Computed values

## I4/mcm Ta2Ni(101) on P2/c ZnWO4(110)
r2SCAN+rVV10 results
shortest distance across: 1.96 Å
interface dipole: -1.49 eV

## tetragonal Cu2Mg3S4 (space group No. 137)
r2SCAN results
electronic permittivity by r2SCAN: 4.90